DFT results

At the DFT-r2SCAN level, tetragonal Mg6Rh5 (I4/mmm, no. 139) shows a ρ of 6.51 g/cm3, a ΔE vs. competing phases of 2 meV atom⁻¹, an E_coh per atom of 3.86 eV per atom and a total DOS at the Fermi energy of 0.41 per eV per atom.

At the r2SCAN+U level, monoclinic CuInVO5 (P2_1/c, no. 14) shows a ρ of 5.17 g/cm3 and a ΔE vs. competing phases of 1 meV atom⁻¹.

At the DFT-r2SCAN level, monoclinic Cu2Ga2TeS3 (C2, no. 5) shows a ρ of 4.95 g/cm3, a ΔE vs. competing phases of 42 meV atom⁻¹ and an E_coh per atom of 3.64 eV per atom.

At the r2SCAN+rVV10 level, cubic ordered Mg0.75Zn0.25S (P-43m, no. 215) shows a ρ of 2.55 g/cm3, a ΔE vs. competing phases of 56 meV atom⁻¹ and an E_coh per atom of 3.89 eV per atom.